Computed values

Pt<sub>3</sub>InSb (space group P-6m2) was studied in vdW-DF3-opt1, where its density of states within about 0.2 eV of the Fermi energy equals 0.500 states/eV per atom. L12 ZrPt3 (space group Pm-3m) (+1.5% biaxial strain in the (001) plane) was studied in DFT-HSE06, where its density of states within about 0.2 eV of the Fermi energy equals 0.094 states/eV per atom, its strain energy E<sub>s</sub> equals 7.836 meV per atom and its mean in-plane normal stress in the tension-positive convention equals 5.048 GPa. Within DFT-PBEsol, CaLaIn4 (space group Imm2) is found to have a density of states within about 0.2 eV of the Fermi energy of 0.567 states/eV per atom. In<sub>2</sub>PSb (space group R3m) (under an applied pressure of 1.5 GPa) was studied in DFT-HSE06, where its density of states within about 0.2 eV of the Fermi energy equals 0.016 states/eV per atom. Within DFT-HSE06, LaAu<sub>4</sub>Sn (space group P6/mmm) (remark: doubtful: the k-mesh, or the interpolation on it, may be too coarse) is found to have a density of states within about 0.2 eV of the Fermi energy of 0.399 states/eV per atom. Ta<sub>2</sub>ZnAl (space group Amm2) (biaxially strained by +3% in the (001) plane) was studied in HSEsol, where its density of states within about 0.2 eV of the Fermi energy equals 0.329 states/eV per atom, its avg. Fermi velocity v<sub>F</sub> equals 4.956 10⁵ m/s, its strain energy E<sub>s</sub> equals 30.23 meV per atom and its mean in-plane normal stress in the tension-positive convention equals 9.896 GPa. BaLaAuGa (space group F-43m) was studied in MS-PBEl, where its density of states within about 0.2 eV of the Fermi energy equals 0.716 states/eV per atom and its avg. Fermi velocity v<sub>F</sub> equals 4.971 10⁵ m/s. MoCu<sub>4</sub> (space group R-3m) (in the unit cell of MoPd<sub>4</sub>) was studied in AM05, where its density of states within about 0.2 eV of the Fermi energy equals 0.592 states/eV per atom. CrAu<sub>5</sub> (space group P2/m) was studied in BLYP (remark: not the ground state), where its density of states within about 0.2 eV of the Fermi energy equals 0.411 states/eV per atom, its spin polarisation of the electronic states near the Fermi level equals 4.79 % and its largest atomic spin magnetic moment equals 3.640 μB. Within DFT-HSE06, NbZr<sub>3</sub>CN<sub>3</sub> (space group Pmm2) (remark: doubtful: the k-mesh, or the interpolation on it, may be too coarse) is found to have a density of states within about 0.2 eV of the Fermi energy of 0.251 states/eV per atom. SrCaN<sub>4</sub> (space group C2) (under uniaxial strain of +2% in the [010] direction, other dimensions fixed) was studied in WC, where its density of states within about 0.2 eV of the Fermi energy equals 0.451 states/eV per atom, its strain energy E<sub>s</sub> equals 1.923 meV per atom and its tension-positive uniaxial stress equals 2.030 GPa. InGa<sub>2</sub>Te<sub>2</sub> (space group R3m) was studied in SG4, where its density of states within about 0.2 eV of the Fermi energy equals 0.310 states/eV per atom. Within SOGGA, W3Mo3Ru2 (space group P-4m2) is found to have a density of states within about 0.2 eV of the Fermi energy of 1.034 states/eV per atom. RhPdCuAl (space group F-43m) (under an applied pressure of 12 GPa) was studied in optB88-vdW, where its density of states within about 0.2 eV of the Fermi energy equals 0.249 states/eV per atom and its avg. Fermi velocity v<sub>F</sub> equals 6.905 10⁵ m/s. LaAu<sub>2</sub>Ag<sub>2</sub> (space group I4/mmm) was studied in WC, where its density of states within about 0.2 eV of the Fermi energy equals 0.419 states/eV per atom. Within DFT-PBEsol, Ti4ZrC4 (space group I4/m) is found to have a density of states within about 0.2 eV of the Fermi energy of 0.301 states/eV per atom, a Voigt–Reuss–Hill shear modulus of 155.9 GPa, a Hill Young's modulus E<sub>H</sub> of 375.8 GPa, a C11 of 433.2 GPa, a C12 of 86.40 GPa and a C13 of 95.46 GPa.